Crystal, Symmetry, System, Method, Result
IrRhCo2, Cm, +1% uniaxial strain along [010], WC, computed band gap 0.0 eV
rhombohedral cesium oxide Cs2O, "R-3m, No. 166", ε_biax = -3% in the (0001) plane, DFT (PBE), lowest optical phonon at the zone centre (negative if imaginary) 47.80 cm⁻¹
rhombohedral scandium indium gallium oxide Sc2InGaO6, "R3, No. 146", ε_biax = -1.2% in the (0001) plane, DFT (PBEsol), volume 11 Å³ per atom
tetragonal indium gallium phosphide In2GaP3, "I-4m2, No. 119", ε_biax = -3% in the (110) plane, DFT (PBEsol), "hole mass (harmonic mean over directions) 0.150 m_e; energy relative to the unstrained cell 14.67 meV/atom; mean in-plane stress, positive in tension -3.396 GPa"
tetragonal LaTiO2Te, "P4/mmm, No. 123", -, DFT (PBE), volume 19 Å³ per atom
monoclinic Nb3Co3SnGeSi2, "Pm, No. 6", uniaxial [100] strain of +2%, r2SCAN meta-GGA, computed band gap 0.0 eV
bunsenite (NiO), -, "-3% biaxial strain in (110), no Poisson relaxation", DFT (PBE), net magnetic moment 0.8 μB per atom
WSe2, -, "sheet, +1% biaxial strain in its plane", DFT (PBEsol), electron affinity 3.6 eV